First-principles data

Experimentally, the (111) surface of BaF2 (Fm-3m) has a surface energy of 0.28 J/m² ((111) face, cleavage). Within DFT-r2SCAN, the (111) surface plane of cubic barium difluoride is found to have a γ_surf of 0.3 J m-2.